Simulation summary

| formula | space group | system | functional | remark | result |
|---|---|---|---|---|---|
| Ge substituting for one Si atom at a depth of 4.6 Å in Si/Ti-terminated C54-TiSi2(131) | - | axes a < b < c | rev-vdW-DF2 | this method missed its lab check on pure metals | substitution energy (Ge taken from solid Ge, Si returned to solid Si) 0.27 eV |
| TiN(111), with a full layer of O in the places of the next N, and H on one O in three, carrying the product of O-H* + RuO4 → O* and (RuO4·H)* | - | reaction RuO3(OH)* + H2 → RuHO2(OH)2*, 0.93 nm² cell, gas at 10 Pa | transition-state theory on optB88-vdW//r2SCAN+rVV10 | not checked against measurements; a structure isn't fully relaxed; includes a rearrangement of the surface; the adsorbed molecule has a nearly broken bond; the product can fall back, so it assumes a further step that takes 1 s; the reference surface relaxed to a lower form | log10 of the net rate per site in s⁻¹, ignoring competing reactions (150 °C) -0.8; log10 of the net rate per site in s⁻¹, ignoring competing reactions (250 °C) -1.9; log10 of the net rate per site in s⁻¹, ignoring competing reactions (350 °C) -3.3; log10 of the net rate per site in s⁻¹, ignoring competing reactions (450 °C) -4.3 |
| BAs | F-43m | Si on B's site at the coherent twin boundary on (111), a rotation twin, charge +1 | HSE06 on r2SCAN geometries (VASP) | not checked against measurements; uncertain by about 0.005 eV from the potential step across the fault | segregation energy (on the site nearest the fault plane, negative if bound, from the side of the polar fault on which the guest's energy is lower) -0.050 eV |
| monoclinic HfO2 | P21/c | C on O's site next to a vacancy of O, charge -1, spin 1/2, on the O site with 4 Hf at a mean 2.20 Å and the O site with 3 Hf at a mean 2.08 Å, about C1 symmetry, nucleus: Hf with 7 O at 2.05 to 2.26 Å, 3.37 Å from the atom with the most spin | hybrid DFT (HSE06) | - | net spin on the atom (in its Voronoi cell) 0.006 electrons; net s spin on the atom (in its PAW sphere) 0.001 electrons; net d spin on the atom (in its PAW sphere) 0.005 electrons |
| Br⁻ formation from gaseous SiF2ClBr by electron-induced ion-pair dissociation, leaving SiF2Cl⁺ | - | - | CCSD(T)//ωB97X-D3(BJ) | not checked against measurements | thermochemical threshold energy at 0 K 9.41 eV |
| pair of neutral He and Ca atoms in vacuum | - | lowest electronic state found, head-on collision, by centre-of-mass energy | scalar-relativistic MP2 | not checked against measurements | distance of closest approach (at 1 eV) 1.915 Å; distance of closest approach (at 3 eV) 1.514 Å; distance of closest approach (at 10 eV) 1.175 Å; distance of closest approach (at 30 eV) 0.862 Å; distance of closest approach (at 100 eV) 0.558 Å; distance of closest approach (at 300 eV) 0.3671 Å |
| gaseous Ru(OAc)2 | - | - | ωB97M(2)//PBE0-D3(BJ) | - | energy of the broken-symmetry singlet relative to the triplet 34.9 kJ/mol |
| an isolated pair of neutral Ar and Co atoms | - | lowest electronic state found | scalar-relativistic r2SCAN | - | energy of the next electron configuration found above the lowest (2.4 Å apart) 0.06 eV; energy of the next electron configuration found above the lowest (2.6 Å apart) 0.05 eV; energy of the next electron configuration found above the lowest (2.8 Å apart) 0.05 eV |
| the gas-phase reaction Zn(vinyl)2 → Zn(vinyl) + vinyl | - | - | CCSD(T)//PBE0-D3(BJ) | not checked against measurements | bond dissociation enthalpy at 298 K 354.8 kJ/mol |
| EtOH adsorbed on Ge(100)-(2×1), with one OH and one H on each dimer, and every OH on the same side of the row | - | coverage 0.78 per nm², intact | ωB97M-V//r2SCAN+rVV10 | not checked against measurements | adsorption energy (negative if bound) -0.78 eV |
| Pca2₁ HfO2 with 9.38% Ce on the cation sites | - | stress-free, one quasi-random Hf29Ce3O64 cell, uniform polarization reversal with the polar and spacer layers swapping roles | DFT (LDA) | the same calculation in r2SCAN+rVV10 missed its lab check; another path to the same state is lower; real films switch at far lower fields | intrinsic coercive field from the path's steepest slope (forward) 19.2 MV/cm; intrinsic coercive field from the path's steepest slope (backward) 19.3 MV/cm |
| HfF4(100) | - | reaction Hf* + F* + HI(g) → HfI* + HF(g) at a top Hf atom (originally bonded to 6 F), 1.52 nm² cell | ωB97M-V//r2SCAN+rVV10 | not checked against measurements | reaction energy of the ligand's uptake 0.38 eV |
| cobalt monosilicide | P2_13, #198 | V_Si–O complex, O next to 1 Si and 3 Co, including the vacancy's formation, O taken from H2O with release of H2, removed Si referred to the pure element | RPBE on rescaled r2SCAN geometries | not checked against measurements | solution energy (without zero-point energy) 4.46 eV; solution energy (with zero-point energy from r2SCAN) 4.26 eV |
| SiH2(NHtBu)2 adsorbed on α-cristobalite SiO2(101) with 2.4 OSiMe3 and 2.4 OH per nm² | - | coverage 0.61 per nm², intact | ωB97M-V//r2SCAN+rVV10 | not checked against measurements; distant slab atoms move, so it may depend on the cell's size; one of several forms of this termination | adsorption energy (negative if bound) -0.65 eV |
| low-density amorphous structure of InGaZnO4 at 5.24 grams per cubic centimetre | - | O atom (bonded to 1 In, 2 Ga and 1 Zn; 3.37 Å from the defect) at interstitial H (charge +1; as a hydroxyl; nearest metals Ga at 2.5 Å, Zn at 2.5 Å, Zn at 2.9 Å, In at 3.1 Å and In at 3.4 Å) | HSE06 on r2SCAN geometries | such values missed their lab check; a learned potential made the glass | quadrupole coupling C_Q of ¹⁷O 0.21 MHz |
| gas-phase Cl-loss channel [GeCl2Br]⁺ → [GeClBr]⁺ + Cl | - | - | ωB97M-V//ωB97X-D3(BJ) | not checked against measurements | dissociation energy at 0 K 3.45 eV |